crystal & space group & functional & ratio of bulk modulus to shear modulus & longitudinal speed of sound [km/s] & shear sound velocity [km/s] & average sound velocity [km/s] & T_Debye [K] & minimal lattice thermal conductivity (k_min) [W/mK] \\
\hline
RbFe2S3 & Cmcm, No. 63 & DFT (r2SCAN) & 1.63 & 3.21 & 1.87 & 2.07 & 213 & 0.46 \\